ordered Mg₀.₂₅Hg₀.₇₅Se₀.₂₅Te₀.₇₅ (No. 160), ε_biax = +0.8% in the (0001) plane by HSE06 => calculated energy band gap 0.22 eV
iron(III) tantalate (FeTaO₄) (No. 22) by HSE06 => calculated energy band gap 3.55 eV